Q: What does HSE06@PBE give for a sheet of Sb2Te3 (-0.5% biaxial strain in its plane)?
A: The ionization energy is 4.82 eV.

Q: What does r²SCAN give for a 2D form of ordered W$_{0.5}$Mo$_{0.5}$Se$_{2}$?
A: The ionization energy is 5.43 eV.

Q: What does r²SCAN give for a 2D form of Bi$_{2}$MnTe$_{4}$?
A: The ionization energy is 5.10 eV.

Task: estimate the HSE06@PBE result for a sheet of HSnPO3 (+1.5% uniaxial strain in its plane, at right angles to a shortest lattice vector).
Answer: ionization energy 6.89 eV

Task: estimate the HSEsol result for a sheet of TiSSe (on the lattice of SnSSe) (remark: doubtful).
Answer: ionization energy 6.17 eV

Q: What does GGA-PBE give for a sheet of ZrSnS4 (+3% uniaxial strain in its plane, at right angles to a shortest lattice vector)?
A: The ionization energy is 6.55 eV.

Q: What does PBE0@PBE give for a sheet of AuAlSe2 (remark: doubtful)?
A: The ionization energy is 6.08 eV.

Q: What does SCAN give for a 2D form of ScGe$_{2}$SbS$_{5}$ (remark: doubtful)?
A: The ionization energy is 6.64 eV.